DFT results

Compound; System; Theory; Remark; Adsorption energy difference from the bare surface (positive if weaker) [eV]
Al(C2H5)3 adsorbed on Al/Sc-terminated Al3Sc(111) precovered with 5.2 C2H5 per nm²; 1.16 nm² cell; rev-vdW-DF2; "this method missed its lab check on clean surfaces; it binds differently on the clean surface"; 0.75
Ir(MeCp)(chd) adsorbed on Ir(211) precovered with 1.6 (MeCp) per nm²; 1.82 nm² cell, chd: 1,3-cyclohexadiene; r2SCAN+rVV10//rev-vdW-DF2; "the same calculation in rev-vdW-DF2 missed its lab check on clean surfaces; an adsorbate's ring lies on the surface, and has nearly left its metal; an adsorbed state may be short-lived"; 1.76